Mo at the Σ3 symmetric tilt boundary with (111) boundary plane and [1$\bar{1}$0] tilt axis in fcc Cu, energetically preferred site, 0.66 nm² of boundary area per solute atom by DFT-r2SCAN => shortest Mo–Cu interatomic distance involving the solute 2.57 Å, Mo solute charge from Bader analysis 0.57 e, atomic magnetic moment of the Mo solute, Hirshfeld partitioning 0.00 μB, molybdenum solute atomic volume from Voronoi analysis 12.0 Å^3